{"compound": "zircon (ZrSiO4)", "system": "N on the O site paired with N on the O site, charge 0, atom: N with 1 N at 1.52 Å, 1 Si at 1.70 Å and 1 Zr at 2.07 Å, part of the defect", "method": "r2SCAN", "Bader charge of N (ground state) [e]": -1.35}
{"compound": "gas-phase reaction RhCl3 + HBr → RhBrCl2 + HCl", "method": "ωB97M-V//ωB97X-D3(BJ)", "remark": "this method missed its lab check on transition metals' reaction enthalpies; a ground state's spin is unsure", "reaction enthalpy at 298 K [kJ/mol]": -24.0, "Gibbs energy of reaction at 100 °C and 1 bar [kJ/mol]": -26.3, "Gibbs energy of reaction at 200 °C and 1 bar [kJ/mol]": -26.9, "Gibbs energy of reaction at 300 °C and 1 bar [kJ/mol]": -27.4, "Gibbs energy of reaction at 400 °C and 1 bar [kJ/mol]": -27.9}
{"compound": "elementary step CH2CO* + * → CH2C* + O* on Ir(100)", "method": "harmonic transition-state theory on r2SCAN+rVV10//rev-vdW-DF2", "remark": "the same calculation in rev-vdW-DF2 missed its lab check on barriers", "log10 of the forward rate constant in s⁻¹ (200 °C)": 4.2, "log10 of the forward rate constant in s⁻¹ (300 °C)": 5.8, "log10 of the forward rate constant in s⁻¹ (400 °C)": 6.9, "log10 of the backward rate constant in s⁻¹ (300 °C, per site at unit coverages)": 6.3, "log10 of the reaction probability per collision from the gas (300 °C)": 0.0}
{"compound": "monoclinic HfO2(001) on amorphous SiO2", "system": "O atom (bonded to 4 Hf at 2.08 to 2.27 Å; 2.6 Å from the defect's centre; 2.5 Å into the monoclinic HfO2 from the interface) at an O vacancy (charge +2; 3.4 Å into the monoclinic HfO2 from the interface) in a stack", "method": "HSE06 ΔSCF", "remark": "atoms' shifts narrowly missed their lab check; one small model of the interface; atoms move off their sites; the defect has rebonded away from its first site", "core-level O 1s binding-energy shift (relative to the mean line inside the monoclinic HfO2 without the defect) [eV]": 1.06}
{"compound": "the reaction SiCl3F* → SiCl2F* + Cl* on Ni/Si-terminated NiSi(010) (axes b < a < c)", "method": "RPBE//rev-vdW-DF2", "remark": "the reactant is unbound in this method, so this means little", "activation barrier from the adsorbed reactant [eV]": 0.90}
{"compound": "non-crystalline Ga-Zn oxide of metal composition Ga:Zn = 5:1", "system": "Ga atom (neighbours O at 1.85, 1.89, 1.92, 1.93 and 2.14 Å; nearest metal Ga at 2.90 Å; 6.91 Å from the defect) at an O vacancy holding one H (charge 0; as H on metal; the missing O was bonded to 2 Ga and 1 Zn; nearest metals Ga at 1.6 Å, Zn at 2.1 Å, Ga at 2.8 Å, Ga at 3.1 Å and Ga at 3.2 Å)", "method": "LAK on r2SCAN geometries", "remark": "not checked against measurements; a learned potential made the glass; the isotropic part lacks core polarization; this form is never the stable one in HSE06", "isotropic ⁶⁹Ga hyperfine coupling [MHz]": 99.0, "principal ⁶⁹Ga hyperfine value (smallest in size) [MHz]": 96.0, "principal ⁶⁹Ga hyperfine value (middle in size) [MHz]": 96.0, "principal ⁶⁹Ga hyperfine value (largest in size) [MHz]": 105}
{"compound": "clean NiO(100) surface", "system": "reaction Ni* + 2 HCl(g) + pyridine(g) → Ni vacancy holding 2 H + NiCl2(py)(g) (py = pyridine) at a top Ni atom (originally bonded to 5 O), surface unit cell of 1.38 nm²", "method": "RPBE//r2SCAN+rVV10", "remark": "not checked against measurements", "overall reaction energy per atom removed [eV]": -0.95}
{"compound": "ZrO2:Al (Pca2₁, 12.5% cation-site substitution, 3.12% of O sites vacant for charge balance)", "system": "epitaxial constraint: polar phase (001), biaxial strain +2%, orientation of lowest energy for this phase, 1 SQS, Zr28Al4O62", "method": "LDA", "remark": "not checked against measurements; the best-oriented polar phase is strongly distorted", "calculated band gap (counting any defect levels) [eV]": 3.8}
{"compound": "monoclinic HfO2", "space_group": "P21/c", "system": "C on O's site next to Si on Hf's site, on the O site with 3 Hf neighbours at a mean 2.08 Å, net spin 1 μB at charge +3 and 0 μB at charge +2", "method": "HSE06", "remark": "it has rearranged away from the named sites; the host also self-traps holes; such energies were too low in their lab check", "vertical emission energy if radiative (hole capture at charge +2) [eV]": 1.20, "vertical photoionization energy (hole release from charge +3) [eV]": 4.05}
{"compound": "wurtzite gallium nitride", "system": "F on the N site paired with Fe on the Ga site, charge +2, Cs symmetry, atom: the defect's F, with 1 Fe and 3 Ga as neighbours", "method": "PBEsol at r2SCAN's lattice", "single-atom (Einstein) wavenumber (stiffest axis, with all other atoms held, 72-site cell, one k-point) [cm-1]": 258}
{"compound": "bare bixbyite In2O3(111)", "system": "etch step *OH + *OH → *O + H2O(g) (H2O forming from OH and a neighbouring OH; once the site has reacted with 2 HF), 1.78 nm² cell", "method": "r2SCAN+rVV10", "remark": "the initial surface may have a lower form", "highest occupied level of the slab (before the step, relative to vacuum) [eV]": -6.28, "lowest unoccupied level of the slab (before the step, relative to vacuum) [eV]": -4.90}
{"compound": "C (carbon)", "space_group": "Fd-3m", "system": "Hf substitutional, lowest formation energy configuration for each q", "method": "r2SCAN", "remark": "one charge would lose its carrier to a band", "transition level above valence band (0/-1) [eV]": 4.37, "pressure coefficient of the transition level's height above the valence band (0/-1) [meV/GPa]": 4, "pressure coefficient of the transition level's depth below the conduction band (0/-1) [meV/GPa]": 1}
{"compound": "amorphous Si3N4 with 4.3 NH2 and 4.3 NH per nm²", "system": "etch step (*N)2(*NH)SiF + HF(g) + H2O(g) → (*N)(*NH)SiF2 + *NH + H2O(g) (HF breaking the Si-N back bond (to *N), with H2O as the proton's relay), at the Si that starts bonded to F at 1.61, N at 1.70, N at 1.78 and N at 1.82 Å, whose 1.78 Å bond breaks, 1.16 nm² cell", "method": "transition-state theory on r2SCAN+rVV10", "remark": "this method missed its lab check on barriers; a lower path may exist; its edge-sharing tetrahedra may be unusually reactive; one patch of a glass that a learned potential made; one site of one small amorphous model; the surface is metastable, as it has a lower form", "log10 of the rate constant of crossing the barrier in s⁻¹ (from the adsorbed state, 25 °C)": -16.2, "log10 of the rate constant of crossing the barrier in s⁻¹ (from the adsorbed state, 250 °C)": -3.9, "log10 of the rate constant of crossing the barrier in s⁻¹ (from the adsorbed state, 600 °C)": 2.6}
{"compound": "monoclinic ZrO2", "space_group": "P21/c", "system": "In on Zr's site, charge 0, spin 1/2, about C1 symmetry, nucleus: Zr with 7 O at 2.06 to 2.28 Å, 2.13 Å from the atom with the most spin", "method": "DD-PBE0 on HSE06 geometries", "remark": "a lower, rearranged state exists", "quadrupole coupling eQVzz/h of ⁹¹Zr [MHz]": -20.5, "net spin on the atom (in its Voronoi cell) [electrons]": -0.008}
{"compound": "NO* + * → N* + O* on Al/Ru-terminated RuAl(110), with * a surface site", "method": "optB88-vdW//rev-vdW-DF2", "remark": "not checked against measurements", "reaction energy (each species adsorbed separately) [eV]": -2.27}
{"compound": "gaseous SiMe3(NiPr2)", "system": "name: (diisopropylamino)trimethylsilane", "method": "G0W0@ωB97X-D3(BJ)//ωB97X-D3(BJ)", "binding energy of occupied level 13 (counted from the highest, with levels of like energy grouped) [eV]": 15.2, "binding energy of occupied level 14 (counted from the highest, with levels of like energy grouped) [eV]": 15.9, "binding energy of occupied level 15 (counted from the highest, with levels of like energy grouped) [eV]": 16.6, "binding energy of occupied level 16 (counted from the highest, with levels of like energy grouped) [eV]": 18.4, "binding energy of occupied level 17 (counted from the highest, with levels of like energy grouped) [eV]": 19.8}
{"compound": "self-trapped holes (a peroxide at charge +2) in amorphous Ga-Zn oxide (Ga:Zn = 1:5)", "method": "HSE06", "remark": "a learned potential made the glass; not checked against measurements, and a related check on crystals missed", "standard deviation over sites at the top of the valence band of the transition level (+2/0) [eV]": 0.20, "standard deviation over sites at the top of the valence band of the transition level above valence band (+2/0) [eV]": 0.20}
{"compound": "cubic gallium phosphide", "system": "Te on the P site paired with a P monovacancy, charge +2, atom: Ga with 2 P at 2.41 Å, 1 Ga at 2.80 Å and 1 Te at 2.82 Å, 1.8 Å from the defect", "method": "PBEsol ΔSCF on r2SCAN geometries", "remark": "such values missed their lab check, which had only other elements; one k-point can split like atoms by about 0.3 eV", "core-level Ga 2p binding-energy shift (relative to the perfect crystal) [eV]": 0.48}
{"compound": "Mg+W co-substituted GaN in the zinc blende structure (cation site fractions: Mg 6.25%, W 2.08%)", "system": "unstressed, disorder represented by a single Ga44Mg3WN48 quasirandom cell", "method": "r2SCAN", "remark": "not checked against measurements", "energy relative to the wurtzite phase [meV per formula unit]": 8.7}
{"compound": "OsAl", "space_group": "Pm-3m", "system": "Be diffusion via vacancies, substitutional on the Al site, paired with V_Al", "method": "r2SCAN", "Bader charge of Be (at the transition state) [e]": 1.58, "magnetic moment of Be (at the transition state) [μB]": 0, "relaxation volume (at the transition state) [Å³]": -2.8, "shortest Be-Os distance (at the transition state) [Å]": 2.43, "shortest Be-Al distance (at the transition state) [Å]": 2.78}
{"compound": "HfO2 on SiO2/Si(001)", "system": "O atom (bonded to 3 Hf at 2.00 to 2.12 Å; 2.6 Å from the defect's centre; 4.5 Å into the amorphous HfO2 from the SiO2/HfO2 interface nearest the channel's upper face) at an O vacancy (charge +2; 3.5 Å into the amorphous HfO2 from the SiO2/HfO2 interface nearest the channel's upper face) in a stack", "method": "PBEsol ΔSCF on HSE06 geometries", "remark": "atoms' shifts narrowly missed their lab check; one small model of the interface; atoms move off their sites; the defect has rebonded away from its first site; a final state kept from drawing electrons into an empty level; without the defect, a final state kept from drawing electrons into an empty level", "core-level O 1s binding-energy shift (relative to the same atom without the defect) [eV]": 0.04, "initial-state part of the O 1s shift (relative to the same atom without the defect) [eV]": 0.10, "final-state (screening) part of the O 1s shift (relative to the same atom without the defect) [eV]": -0.06}
{"compound": "amorphous mixed oxide of indium, gallium and zinc in the atomic proportions 10:1:1", "system": "O atom (neighbours In at 2.07 Å (which has 5 O), In at 2.12 Å (5 O), In at 2.18 Å (6 O), In at 2.22 Å (6 O)), quenched structure 6, no defects", "method": "r2SCAN ΔSCF", "remark": "not checked against measurements; a learned potential made the glass", "core-level O 1s binding-energy shift (relative to its element's mean in the defect-free film) [eV]": 0.13}
{"compound": "zinc blende cadmium telluride", "system": "interstitial H paired with interstitial H, charge 0, D2d symmetry, local vibrational mode: the highest of 5, mainly a stretch of H-H", "method": "r2SCAN", "anharmonic fundamental wavenumber (along this mode alone) [cm-1]": 3994, "anharmonic first-overtone wavenumber [cm-1]": 7720, "anharmonic fundamental wavenumber (with D in place of both H) [cm-1]": 2880, "anharmonic H/D wavenumber ratio": 1.387, "anharmonic change of the wavenumber (from the harmonic one) [%]": -6.0}
{"compound": "substitutionally N-doped HfS2 (P-3m1, 2.08% of S sites, 6.2×10²⁰ cm⁻³)", "system": "layered bulk, neutral dopants in a periodic supercell, undoped r2SCAN+rVV10 lattice parameters, without SOC", "method": "LAK on r2SCAN+rVV10 geometries", "remark": "not checked against measurements", "Fermi level below the valence band edge [eV]": 0.118, "Fermi level below the conduction band edge [eV]": 1.825}